First-principles data

compound	space group	case	method	remark	result
L21 Co2FeGe	-	-	r²SCAN+rVV10	-	V/N 11 Å3/atom
NiAs-type ScTe	-	-	DFT (PBEsol)	-	shear modulus μ 38 GPa; Young's modulus of elasticity 96 GPa
Fe2VSe3 (iron vanadium selenide)	No. 11	-	r²SCAN+rVV10	-	density 5.48 g/cm^3; ΔE vs. competing phases 41 meV atom⁻¹; E_coh per atom 4.40 eV/atom
KAuHg3	Cmcm	-	r2SCAN meta-GGA	-	shear modulus μ 5 GPa; Young's modulus of elasticity 15 GPa
CsPaO3 (cesium protactinium oxide)	No. 221	-	r2SCAN meta-GGA	-	formation energy per atom -3.3 eV/atom
SrPtGe3	I4mm	-	r2SCAN meta-GGA	-	density 8.06 g/cm^3; ΔE vs. competing phases -26 meV atom⁻¹; E_coh per atom 4.47 eV/atom; total DOS at the Fermi energy 0.30 per eV per atom
HoNi5Zn7 intermetallic	No. 44	-	r2SCAN meta-GGA	-	V/N 13 Å3/atom
BaSr7Ta32O88 (barium strontium tantalum oxide)	No. 149	-	r2SCAN meta-GGA	-	V/N 13 Å3/atom
Al2BiAs (aluminum bismuth arsenide)	No. 122	(001) surface plane	r²SCAN+rVV10	-	γ_surf 0.9 J/m²
HfTiW4	F-43m	(110) surface	DFT (PBEsol)	-	γ_surf 3.3 J/m²
Ca16AuSi7O32	No. 8	-	HSEsol	the magnetic order is undecided	largest local moment 0.75 Bohr magnetons; magnetisation μ0M 0.05 T
SrCaPb intermetallic	No. 62	-	r2SCAN meta-GGA	-	bulk elastic modulus 30 GPa
Rb2K2OBr2	No. 139	-	r²SCAN+rVV10	-	V/N 32 Å3/atom
Co5Os11 intermetallic	No. 123	(101) surface plane	r2SCAN meta-GGA	-	γ_surf 2.6 J/m²
Ni2PtB	Cmcm	-	r2SCAN meta-GGA	-	theoretical band gap 0.0 eV
Ni2Cu intermetallic	No. 139	-	r2SCAN meta-GGA	-	theoretical band gap 0.0 eV
ErAsO4	No. 141	-	r2SCAN meta-GGA	4f moments left out	net spin moment 0.0 μ_B/atom
BaPd4Bi12 intermetallic	No. 204	(100) surface plane	the study of adsorption in BEEF-vdW (on RPBE's structures)	-	standard deviation of the hydrogen adsorption energy over the BEEF-vdW ensemble 0.10 eV; standard deviation σ_BEEF of the binding energy of adsorbed CO 0.12 eV; BEEF-vdW ensemble spread of the difference between the H* and CO* binding energies 0.08 eV
Bi2O2S	Pnnm	-	r2SCAN meta-GGA	-	V/N 18 Å3/atom
double perovskite Sr2AlNbO6	-	-	r2SCAN meta-GGA	-	bulk elastic modulus 185 GPa
CaO2 (calcium oxide)	No. 205	-	r2SCAN meta-GGA	-	electronic contribution to the dielectric constant from r2SCAN 3.02
CaZrBi intermetallic	No. 129	-	r²SCAN+rVV10, Reuss's bound at 300 K	-	bulk modulus (Reuss bound) at 300 K calculated with r²SCAN 57.3 GPa
MgZn3O4	Pmn21	(230) surface	r2SCAN meta-GGA	-	γ_surf 1.2 J/m²
Ba24VMo7O48 (barium vanadium molybdenum oxide)	No. 1	-	r2SCAN meta-GGA	-	V/N 16 Å3/atom